We ran hybrid DFT (HSE06) on F-substituted N site in an a-HfO2 stack with TiN(001) electrodes on both sides and 5.2 more O per square nanometre (at interface 1, in the electrode monolayer next to the oxide, with 1 Hf–defect and 5 Ti–defect bonds, 8.6×10¹³ cm⁻²) (remark: one site in one model; includes another atom's leaving its site; includes a wider rearrangement of the stack; not checked against measurements) and found that its defect formation energy for electrons exchanged with the electrode Fermi level, with respect to F2 and N2 molecules is -2.94 eV.